First-principles data

We ran PBEsol on the (110) surface of rock-salt CrN in Fm-3m (7.2 Å film) (remark: not the ground state; doubtful) and found that its mean nearest-neighbour distance is 1.920 Å, its distance between the top and bottom atomic planes of the slab is 5.842 Å and its closest atom–atom distance is 1.868 Å.

When a PbSnTe<sub>2</sub>(110) slab in P4/mmm, #123 (16.2 Å thick) is calculated with PBE (remark: doubtful), the surface energy σ is 0.05 J/m2.

We ran PBE0@PBE on tellurium at the bromine position in BiBr<sub>3</sub> in P-31m, #162 (8.33% Te doping) (remark: doubtful) and found that its calculated largest spacing between adjacent energy levels near the Fermi level is 2.034 eV.

We ran r2SCAN on an Al<sub>2</sub>AsP(010) slab in Pmc2<sub>1</sub>, #26 (13.6 Å thick) and found that its calculated E<sub>g</sub>^dir is 1.921 eV.

We ran PET-OMat-S+D3(BJ) (machine-learned potential) on mercury at the silver position (next to 3 Br and 3 Cl) in Ag<sub>3</sub>ClBr<sub>2</sub> in P-3m1, #164 (1 out of 12) and found that its substitution energy E<sub>sub</sub> is 0.48 eV.

When a neutral O interstitial in ferroelectric LiTaO3 in R3c (40-atom cell, from the pure elements) is calculated with PBE, the defect formation enthalpy ΔH<sub>f</sub> is 1.81 eV.

We ran PBE on a Na<sub>2</sub>CoRuO<sub>4</sub>(010) slab in C2/m, #12 (6.1 Å thick) and found that its VBM depth below vacuum is 3.42 eV.

When WMoTe<sub>4</sub> in Cm, #8 is calculated with LDA (remark: doubtful), the electron band mass is 0.53 m_0.

When a 2D form of Hf<sub>2</sub>ZrSe<sub>6</sub> is calculated with r2SCAN, the EA is 5.03 eV.

When the (11-20) surface of Al4P3As in R3m (7.9 Å film) is calculated with PBE, the calculated E<sub>g</sub>^dir is 1.534 eV.

When Li<sub>3</sub>AgH<sub>4</sub>F<sub>8</sub> in R-3m, #166 is calculated with vdW-DF2 (remark: doubtful), the hole effective mass (harmonic mean over directions) is 7.569 m_0.

We ran r2SCAN on a V(110) slab in Im-3m, #229 (8.4 Å thick) (remark: doubtful: it includes the strain energy of another functional's geometry) and found that its surface energy σ is 2.62 J/m2. In experiments on V (bcc, Im-3m), the mean surface energy is 2.5 J/m².

We ran PBE on the (11-20) surface of FePd in R-3m (6.8 Å film) and found that its density of states N(E) averaged over approximately E<sub>F</sub> ± 0.2 eV is 0.965 states/eV per atom.

We ran r2SCAN on a M'-YTaO<sub>4</sub>(010) slab (5.5 Å thick) (remark: doubtful: it includes the strain energy of another functional's geometry) and found that its surface energy σ is 0.75 J/m2.

We ran PBE on ZnGeCSe in R3m and found that its volume per atom is 16.9 Å³/atom.

We ran r2SCAN on a neutral vacant titanium site in TiSb<sub>2</sub> in I4/mcm, #140 (Ti-rich limit, 24-atom supercell) and found that its defect formation enthalpy ΔH<sub>f</sub> is 2.09 eV.

We ran LDA on the ZnCrTe2(11-20) surface in R-3m (slab thickness = 7.9 Å) (remark: not the ground state) and found that its density of states N(E) averaged over approximately E<sub>F</sub> ± 0.2 eV is 0.513 states/eV per atom, its near-E<sub>F</sub> spin polarization is 24.83 % and its largest on-site spin moment is 3.770 μ_B.

When N substituting for O (next to 1 Mg and 3 Zn) in MgZn3O4 in Amm2 (1 in 16) is calculated with LDA, the total spin magnetic moment of the cell is 1 μ_B and the largest on-site spin moment is 0.310 μ_B.

When a neutral In-on-Ga antisite (site 3 of 3) in InGaSb2 in P3m1 (36-atom cell, from the pure elements) is calculated with PBE (remark: doubtful: it includes the strain energy of another functional's geometry), the defect formation enthalpy ΔH<sub>f</sub> is 0.34 eV.

When a MnVO<sub>4</sub>(100) slab in Pmn2<sub>1</sub>, #31 (5.7 Å thick) is calculated with PBE, the surface energy σ is 0.54 J/m2.

We ran PBE on a TiSiC<sub>2</sub>(10-10) slab in P6<sub>3</sub>mc, #186 (11.2 Å thick) and found that its EA is 4.30 eV.

We ran PBE on potassium at the barium position in trigonal BaSi<sub>2</sub> (1 out of 9) and found that its lattice parameter along the a axis is 4.059 Å, its c-axis lattice parameter is 5.424 Å, its avg. dopant–NN distance (6 neighbors) is 3.334 Å and its ΔV<sub>atom</sub>/V<sub>atom</sub> is 0.267 %.

We ran HSE06@PBE on a wurtzite ZnSe(10-10) slab in P6<sub>3</sub>mc, #186 (14.0 Å thick) and found that its VBM depth below vacuum is 6.33 eV. Experimentally, ZnSe (F-43m) has an ionisation energy of 6.82 eV (vacuum-cleaved surface).

When a 2D form of 2H-TaS<sub>2</sub> (thickness 1 layer) is calculated with PBE+D3(BJ), the cleavage energy is 0.56 J/m2.